{"formula": "YIn(PO4)2", "sg": "I-4m2", "xc": "DFT (r2SCAN)", "average second-order on-site IFC of Y atoms [N/m]": 293, "average second-order on-site IFC of In atoms [N/m]": 193, "average second-order on-site IFC of P atoms [N/m]": 987, "average second-order on-site IFC of O atoms [N/m]": 338}
{"formula": "PdH₂S₄O₁₄", "sg": "P2₁/c", "xc": "r2SCAN+rVV10 and HSE06", "wavenumber ν̃ of the most intense IR line [cm^-1]": 2958, "intensity of the strongest IR band [km/mol]": 8687, "total infrared intensity [km/mol]": 21947, "highest longitudinal-optic (LO) polar mode frequency [cm^-1]": 3072}
{"formula": "NiLaSi", "sg": "I4₁md", "xc": "DFT (r2SCAN)", "Drude plasma frequency in the a direction [eV]": 2.9, "plasma frequency ωp along c [eV]": 2.2}
{"formula": "PrOBr", "sg": "P4/nmm", "case": "at 600 K", "xc": "r2SCAN+rVV10", "cubic-to-harmonic force ratio in percent at classical thermal displacements": 20, "percent of heat-carrying phonon scattering due to four-phonon processes": 16, "coherence contribution to lattice thermal conductivity in percent": 5}